Simulation summary

* FeRhGe (P4/nmm, #129): r²SCAN ⟨V_Bader⟩(Fe) 10.9 Å3, ⟨V_Bader⟩(Rh) 16.4 Å3, ⟨V_Bader⟩(Ge) 13.4 Å3
* Er3Al5O12 (Ia-3d): r²SCAN ⟨V_Bader⟩(Er) 12.0 Å3, ⟨V_Bader⟩(Al) 3.4 Å3, ⟨V_Bader⟩(O) 13.3 Å3
* CuMg2F6 (Cmce): r2SCAN+U ⟨V_Bader⟩(Cu) 9.4 Å3, ⟨V_Bader⟩(Mg) 4.8 Å3, ⟨V_Bader⟩(F) 12.8 Å3
* Tl2BeSnTe4 (I-42m, #121): r2SCAN+rVV10 ⟨V_Bader⟩(Tl) 28.6 Å3, ⟨V_Bader⟩(Be) 3.4 Å3, ⟨V_Bader⟩(Sn) 23.5 Å3, ⟨V_Bader⟩(Te) 40.4 Å3
* FeIr6Ga (P4/mmm, #123): r²SCAN ⟨V_Bader⟩(Fe) 8.9 Å3, ⟨V_Bader⟩(Ir) 15.6 Å3, ⟨V_Bader⟩(Ga) 9.5 Å3
* Li3BiO3 (P-1, #2): r²SCAN ⟨V_Bader⟩(Li) 3.1 Å3, ⟨V_Bader⟩(Bi) 25.0 Å3, ⟨V_Bader⟩(O) 17.5 Å3
* CaY2Ag3 (P4/mmm, #123): r²SCAN ⟨V_Bader⟩(Ca) 15.3 Å3, ⟨V_Bader⟩(Y) 17.1 Å3, ⟨V_Bader⟩(Ag) 32.0 Å3
* TiVFe (Cmcm, #63): r²SCAN ⟨V_Bader⟩(Ti) 10.6 Å3, ⟨V_Bader⟩(V) 13.5 Å3, ⟨V_Bader⟩(Fe) 16.0 Å3
* Ag8SiTe6 (Pmn21): r2SCAN+rVV10 ⟨V_Bader⟩(Ag) 21.5 Å3, ⟨V_Bader⟩(Si) 14.6 Å3, ⟨V_Bader⟩(Te) 32.9 Å3
* TlP2IO8 (C2/m, #12): r²SCAN ⟨V_Bader⟩(Tl) 31.6 Å3, ⟨V_Bader⟩(P) 3.0 Å3, ⟨V_Bader⟩(I) 12.6 Å3, ⟨V_Bader⟩(O) 16.3 Å3
* LaNi2Ga4 (Pnma, #62): r²SCAN ⟨V_Bader⟩(La) 22.3 Å3, ⟨V_Bader⟩(Ni) 15.4 Å3, ⟨V_Bader⟩(Ga) 16.3 Å3
* Hf5Fe4Ru (P4/mmm): r²SCAN ⟨V_Bader⟩(Hf) 13.7 Å3, ⟨V_Bader⟩(Fe) 17.1 Å3, ⟨V_Bader⟩(Ru) 20.6 Å3
* Zr6ON (R32, #155): r²SCAN ⟨V_Bader⟩(Zr) 20.4 Å3, ⟨V_Bader⟩(O) 10.4 Å3, ⟨V_Bader⟩(N) 12.0 Å3
* Li3Y2BiSe6 (C2/m, #12): r²SCAN ⟨V_Bader⟩(Li) 4.1 Å3, ⟨V_Bader⟩(Y) 15.1 Å3, ⟨V_Bader⟩(Bi) 22.6 Å3, ⟨V_Bader⟩(Se) 36.4 Å3
* Ag5InCl12 (P-1, #2): r2SCAN+rVV10 ⟨V_Bader⟩(Ag) 17.4 Å3, ⟨V_Bader⟩(In) 13.5 Å3, ⟨V_Bader⟩(Cl) 27.7 Å3
* YCuSn (P63mc, #186): r²SCAN ⟨V_Bader⟩(Y) 16.2 Å3, ⟨V_Bader⟩(Cu) 18.8 Å3, ⟨V_Bader⟩(Sn) 29.6 Å3
* Co4Nb2O9 (P-3c1, #165): r2SCAN+U ⟨V_Bader⟩(Co) 9.3 Å3, ⟨V_Bader⟩(Nb) 9.2 Å3, ⟨V_Bader⟩(O) 12.1 Å3
* C9H8INO2S (P-1, #2): r2SCAN+rVV10 ⟨V_Bader⟩(C) 9.1 Å3, ⟨V_Bader⟩(H) 6.8 Å3, ⟨V_Bader⟩(O) 15.4 Å3, ⟨V_Bader⟩(N) 22.1 Å3, ⟨V_Bader⟩(S) 23.0 Å3, ⟨V_Bader⟩(I) 42.5 Å3
* Pd5GeBi (P4/mmm, #123): r²SCAN ⟨V_Bader⟩(Pd) 17.2 Å3, ⟨V_Bader⟩(Ge) 12.6 Å3, ⟨V_Bader⟩(Bi) 19.2 Å3
* Mn4CrF10 (R-3m): r2SCAN+U ⟨V_Bader⟩(Mn) 9.9 Å3, ⟨V_Bader⟩(Cr) 9.8 Å3, ⟨V_Bader⟩(F) 12.4 Å3
* Mg5Zn3 (Cmmm, #65): r²SCAN ⟨V_Bader⟩(Mg) 7.8 Å3, ⟨V_Bader⟩(Zn) 36.6 Å3
* TiFeSi (Pnma): r²SCAN ⟨V_Bader⟩(Ti) 10.1 Å3, ⟨V_Bader⟩(Fe) 13.0 Å3, ⟨V_Bader⟩(Si) 17.1 Å3
* dicalcium ruthenate (Ca2RuO4) (I4/mmm, #139): r²SCAN ⟨V_Bader⟩(Ca) 12.2 Å3, ⟨V_Bader⟩(Ru) 9.9 Å3, ⟨V_Bader⟩(O) 13.5 Å3
* Cr2PSe6 (P-31m, #162): r2SCAN+rVV10 ⟨V_Bader⟩(Cr) 10.3 Å3, ⟨V_Bader⟩(P) 12.6 Å3, ⟨V_Bader⟩(Se) 25.8 Å3